DFT results

CCSD(T)//ωB97X-D3(BJ) predicts that the oxo-transfer reaction Co(CO)3 + N2O → CoO(CO)3 + N2 in the gas phase (remark: the same calculation in ωB97M-V missed its lab check on transition metals' reaction enthalpies; a large T1 diagnostic) has a reaction enthalpy at 298 K of -172.6 kJ/mol. PBE0-D3(BJ) predicts that gaseous ScF3 has a dipole moment of 0.00 D, a HOMO energy of -11.20 eV, a theoretical HOMO-LUMO gap of 8.62 eV, a zero-point energy of 14.9 kJ/mol, a standard entropy at 298 K of 298 J/(mol K) and a harmonic wavenumber of the strongest infrared band of 723 cm-1. HSE06-D3(BJ)//r²SCAN+rVV10 with a ωB97M-V cluster correction predicts that the reaction Ge2H6(g) → GeH3* + GeH3* (dissociative adsorption; GeH3 goes to the Sn atom and GeH3 to the Ge atom) at the two atoms of one dimer (bare Ge and bare Sn) on otherwise H-terminated Ge(001)-(2×1) (surface supercell of 2.56 nm²) (remark: r2SCAN+rVV10 missed its lab check on barriers; a lower path may exist) has an activation barrier (from the adsorbed state) of 1.40 eV, a transition-state energy (relative to the separated reactants) of 0.73 eV and an overall barrier (largest rise from any state to a later one) of 1.40 eV. r²SCAN+rVV10//rev-vdW-DF2 predicts that atomic O adlayer on Cu(111) (A = 0.9 nm²) (remark: the surface itself rearranges; at best metastable in rev-vdW-DF2; lies above a mixture of thinner and denser layers in rev-vdW-DF2; may be too high, as it was run without spin; may be far too high, as forms that rebuild the surface were set aside) has a mean formation energy per adsorbate (11.1 per nm², against O2(g)) of -1.29 eV. HSE06 predicts that N on Ge's site next to a vacancy of Ge in diamond-cubic Ge in Fd-3m (net spin 1 μB at charge -2 and 0 μB at charge -3) (remark: depends on the cell's size) has a mass-weighted displacement ΔQ between the charge states (-2/-3) of 2.73 amu^½ Å and a largest displacement of an atom between the charge states (-2/-3) of 0.13 Å. optB88-vdW//rev-vdW-DF2 predicts that Cl loss from cyclo[CH(SiCl)CHCHCHCH]* to the surface, giving cyclo[CH(Si)CHCHCHCH]* + Cl*, on Co/Si-terminated CoSi2(110) (remark: not checked against measurements) has a reaction energy (each species adsorbed separately) of 0.21 eV. DD-PBE0 on HSE06 geometries gives an As dopant on an O site in monoclinic HfO2 (charge 0, spin 1/2, on the O site with 3 Hf at a mean 2.08 Å, about C1 symmetry, nucleus: O with 4 Hf at 2.13 to 2.33 Å, 2.98 Å from the atom with the most spin) (remark: this charge is never the stable one) an isotropic ¹⁷O hyperfine coupling a of -15.7 MHz, an axial ¹⁷O hyperfine coupling b (A∥ = a + 2b) of -3.46 MHz, a quadrupole coupling eQVzz/h of ¹⁷O of -1.06 MHz and a net spin on the atom (in its Voronoi cell) of 0.028 electrons. harmonic transition-state theory on optB88-vdW//rev-vdW-DF2 gives the reaction RuCl4* + AlCl3* → AlCl4* + RuCl3* on the Al-terminated RuAl(100) surface (remark: the same calculation in rev-vdW-DF2 missed its lab check on barriers; close to its periodic image, so may depend on the cell's size) a log10 of the forward rate constant in s⁻¹ (200 °C, per site at unit coverages) of 1.1, a log10 of the forward rate constant in s⁻¹ (300 °C, per site at unit coverages) of 3.1 and a log10 of the forward rate constant in s⁻¹ (400 °C, per site at unit coverages) of 4.5. PBEsol ΔSCF on r²SCAN+rVV10 geometries predicts that a Si atom (in C3H9Si; bonded to 3 C, and to 3 Ru of the surface) of reacted SiMe3Cl (split into C3H9Si (on Ru) and Cl (on Ru)) on clean Ru(0001) (surface concentration Γ = 0.99 nm⁻²) (remark: its lab check passed, but had no case like this; other products may be lower) has a core-level Si 2p3/2 binding energy (from the Fermi level, calibrated to one measured line) of 99.72 eV. RPBE//rev-vdW-DF2 gives the bond scission of adsorbed CH3NH2 that gives CH3* and NH2* on Si-terminated WSi2(112) with the tetragonal crystal structure an activation barrier from the adsorbed reactant of 1.66 eV and an energy of the transition state relative to the gas-phase reactant of 0.91 eV. ωB97X-D3(BJ) gives gaseous Et2O⁺ (doublet, cation of: diethyl ether) a highest Hirshfeld spin population on one CH3 group of 0.02, a lowest Hirshfeld spin population on one CH2 group of 0.17, a highest Hirshfeld spin population on one CH2 group of 0.20 and a Hirshfeld spin population on the O atom of 0.61. LDA gives Gd-doped wurtzite GaN with Gd on 16.7% of cation sites ((0001) film, εxx = εyy = -2%, single SQS cell (Ga40Gd8N48)) (remark: not checked against measurements) a static permittivity perpendicular to c (at fixed strain) of 10.78 and a static permittivity along c (at fixed strain) of 12.31. B2GP-PLYP-D3(BJ)//ωB97X-D3(BJ) predicts that Br⁻ formation via the gas-phase ion-pair process BaBr + e → Br⁻ + Ba⁺ + e (remark: not checked against measurements) has a thermochemical threshold energy at 0 K of 6.07 eV. r²SCAN predicts that an In atom (bonded to 4 O at 2.03 to 2.10 Å) in amorphous In-Zn-O with In:Zn = 1:2 (quenched structure 2, no defects) (remark: such values missed their lab check, which had only other elements; a learned potential made the glass) has a quadrupole coupling C_Q of ¹¹⁵In of -199 MHz and a field-gradient asymmetry η of 0.81. HSE06 on r²SCAN+rVV10 geometries gives α-PbO2-structured TiO2 with 1 Zn replacing Ti and 1 vacant O site for every 16 formula units (lowest-energy configuration found, zero stress, space group P1) (remark: not checked against measurements; the α-PbO2-type cell's phonons weren't tested) a theoretical band gap of 4.18 eV. GGA-PBEsol predicts that La-doped wurtzite Al0.75Sc0.25N with La on 8.33% of cation sites (Al32Sc12La4N48 SQS (one configuration), (0001) film strained biaxially by -3%, homogeneous +P to -P or reverse switching through the layered hexagonal structure) (remark: not checked against measurements) has a switching barrier of 442.6 meV per formula unit, an energy of the reversed state relative to the start, with the dopants left in place of 16.2 meV per formula unit and a spontaneous polarization (half the charge switched along c) of 126.3 μC/cm². HSE06 gives O on N's site next to a vacancy of Ga in wurtzite GaN in P63mc (charge -1, spin 1/2, about C1 symmetry, nucleus: N with 4 Ga at 1.94 to 1.96 Å, 2.97 Å from the atom with the most spin) a principal ¹⁴N hyperfine value (smallest in size) of 2.50 MHz, a principal ¹⁴N hyperfine value (middle in size) of 2.51 MHz, a principal ¹⁴N hyperfine value (largest in size) of 8.44 MHz and a core-polarization part of the isotropic ¹⁴N hyperfine coupling of -1.85 MHz. scalar-relativistic PBE0 predicts that an isolated pair of neutral N and Al atoms (lowest electronic state found, relative to the separate atoms) (remark: not checked against measurements) has an interaction energy (0.3 Å apart) of 979.5 eV, an interaction energy (0.35 Å apart) of 679.3 eV, an interaction energy (0.4 Å apart) of 479.9 eV, an interaction energy (0.45 Å apart) of 345.5 eV, an interaction energy (0.5 Å apart) of 253.6 eV and an interaction energy (0.6 Å apart) of 144.7 eV. r²SCAN+rVV10//rev-vdW-DF2 gives WOBr3 adsorbed on the W(110) surface (remark: the same calculation in rev-vdW-DF2 missed its lab check on binding energies; a bond is so stretched that an adsorbate may be little more than its pieces; some starts fell apart, so it may be short-lived) a harmonic free energy of adsorption at 10 Pa (200 °C) of -4.23 eV, a harmonic free energy of adsorption at 10 Pa (300 °C) of -3.92 eV and a harmonic free energy of adsorption at 10 Pa (400 °C) of -3.61 eV. optB88-vdW//rev-vdW-DF2 predicts that the reaction Al(N(CH3)2)* + H* → Al* + HN(CH3)2* on Al-terminated Al3Ta(110) (remark: this method puts whole depositions too far uphill) has a reaction energy (each species adsorbed separately) of -0.27 eV. r²SCAN+rVV10 gives the band of the rock of SiH2 bonded to two Si (one mode per cell) at the reacting site before the step Cl* + H* → HCl(g) (with both atoms from the first of two neighbouring top atoms that aren't dimerised (SiH-Cl and SiH-H); each site atom also has an outer H) on otherwise H-covered Si(001)-2×1 (2.4 nm² cell) (remark: less sure, as it couples to atoms that were held) a harmonic wavenumber of 383 cm-1 and a harmonic wavenumber with D in place of H of 300 cm-1. scalar-relativistic PBE0 gives the Ar–In pair (neutral atoms, isolated) (ΔE = E_pair − ΣE_atom, lowest electronic state identified) (remark: not checked against measurements) an interaction energy (0.6 Å apart) of 938.5 eV, an interaction energy (0.7 Å apart) of 555.3 eV, an interaction energy (0.8 Å apart) of 336.1 eV, an interaction energy (0.9 Å apart) of 213.2 eV, an interaction energy (1 Å apart) of 141.2 eV and an interaction energy (1.1 Å apart) of 96.21 eV. r²SCAN+rVV10 predicts that a shorted capacitor of tetragonal (P4mm) BaTiO3 (001) between Co-ended CoAl(001) electrodes (16 cation planes thick, ending in TiO2 below and BaO above, CsCl-type CoAl strained to fit the film, abrupt single-domain model, polarized away from the top interface, at the interface that the polarization points away from) (remark: not checked against measurements) has an areal density of contacts from the film's O to the electrode's Co of 6.4 per nm², a shortest length of contacts from the film's O to the electrode's Co of 1.92 Å, a mean length of contacts from the film's O to the electrode's Co of 1.92 Å, an areal density of contacts from the film's Ba to the electrode's Co of 31.8 per nm², a shortest length of contacts from the film's Ba to the electrode's Co of 2.45 Å and a mean length of contacts from the film's Ba to the electrode's Co of 3.33 Å. GGA-PBEsol predicts that a N dopant on a Si site in fluorite-type NiSi2 (remark: not checked against measurements) has a relaxation volume of -8.0 Å³, a slope of the formation energy with tensile biaxial strain in the (001) plane of 46 meV/% and a slope of the formation energy with tensile strain under uniaxial stress along [100] of 13 meV/%. ωB97M-V//ωB97X-D3(BJ) predicts that gaseous TiCl3(NSi2H6) (name: trichloro(disilylamido)titanium) (remark: not checked against measurements; the ion is at best metastable) has an adiabatic ionization energy of 9.59 eV. HSE06 on r²SCAN geometries gives an O atom (bonded to 4 In; 2.89 Å from the defect) at interstitial H (charge +1; as a hydroxyl; nearest metals In at 2.4 Å, In at 2.5 Å, In at 2.6 Å, In at 2.8 Å and In at 3.3 Å) in amorphous In-Zn-O with In:Zn = 5:1 (remark: such values missed their lab check; a learned potential made the glass) a quadrupole coupling C_Q of ¹⁷O of -1.55 MHz. RPBE//r²SCAN+rVV10 gives the reaction H(g) + F* → HF(g) (abstraction by a radical) at a surface Si atom on otherwise H-covered 4H-SiC(0001) (H adsorbed on a neighbouring Si atom, 0.98 nm² slab cell) (remark: not checked against measurements) an adsorption energy before reaction (negative if bound) of 0.06 eV, a reaction energy (from the separated reactants to the separated products) of 0.27 eV, a reaction energy (from the separated reactants to the adsorbed products, before desorption) of 0.28 eV and a desorption energy of the gaseous product of -0.01 eV. ωB97M-V/C-PCM//B3LYP-D4 predicts that Sn–O bond cleavage in Sn(CH3)(OH)2-OSn(OH)2CH3 (tin-oxo photoresist cluster model) by HBr in aqueous solution (extra explicit H2O: 3, etchant: 1 mol/L, preassociated, pathway: metal binds incoming ligand first) (remark: this method missed its lab check; rough, as its top isn't a saddle; the metal has fewer neighbors than in many solids, so may react far more easily than its film; the metal may hold too few waters; ωB97M-V's barriers on metals are below measured ones; forms with a further bridge, which can be much lower, were left out) has a Gibbs energy barrier at 25 °C (largest rise from the reactants or any minimum reached first) of 54.4 kJ/mol and a log10 of the Eyring rate per bond in s⁻¹ (25 °C, 1 mol/L of preassociated etchant) of 3.3. ωB97X-D3(BJ) predicts that gaseous ZrCl(NMe2)2 (name: chlorobis(dimethylamido)zirconium) has a zero-point energy of 4.488 eV. HSE06 gives a Li dopant on an Al site in alpha-Al2O3 an emission width at 300 K (electron capture at charge -1) of 0.82 eV. r²SCAN with HSE06 band edges + a polaron self-interaction correction predicts that an Er dopant on a Zr site in ordered Hf0.5Zr0.5O2 in P-1 (atomically ordered alloy) (remark: a charge may not be stable; this method missed its lab check on levels) has a zero phonon line (electron capture at charge 0) of 4.58 eV, a relaxation energy (electron capture at charge 0) of 1.04 eV, a mean phonon energy (electron capture at charge 0) of 49 meV, a lower bound on the Huang Rhys factor (electron capture at charge 0) of 21.4, a classical barrier to nonradiative capture (electron capture at charge 0) of 3.03 eV and an emission width at 300 K (electron capture at charge 0) of 0.62 eV. LC-ωPBE-D3(BJ)/SMD//B3LYP-D4 gives Ge-Ge bond cleavage by H3PO4 in the germanium cluster model Ge(GeH3)(OH)2-GeH3 in water (3 additional explicit water molecules, 1 M etchant, associative mechanism) (remark: this method missed its lab check; the change with temperature is unreliable; ωB97M-V's barriers for Ge and SiGe are far above those from measured etch rates) a log10 of the Eyring rate per bond in s⁻¹ (80 °C, 1 mol/L of etchant) of -12.2 and a log10 of the Eyring rate per bond in s⁻¹ (160 °C, 1 mol/L of etchant) of -9.7.